Simulation summary

Formula, System, Theory, Remark, Average Bader charge of surface OH3 not bonded to any cation [e]
a free-standing (100) film of 8 cation layers cut from tetragonal (P42/nmc) ZrO2, "indexed on a 3.6 × 3.6 × 5.2 Å cell, with 3 HCl taken up on each face per 37 Å² cell", r2SCAN+rVV10, not checked against measurements, 0.74